Calculated properties

With DFT-HSE06, we obtain for CsRbMgCrH6 in P3m1 (spins ferromagnetic) (remark: doubtful: it includes the strain energy of another functional's geometry) an energy of formation of -0.2 eV per atom.

Calculations on monoclinic AgCuGa$_{2}$Te$_{3}$Se in Pc with DFT-r2SCAN yield an energy of formation of -0.3 eV per atom.